DFT results

compound, space group, theory, remark, energy of mixing from CoNi4Al5 and CoNi4Si5 in the Cmmm structure [meV/atom]
CoNi4Al3Si2, Amm2, BLYP, doubtful: it includes the strain energy of another functional's geometry, -44.24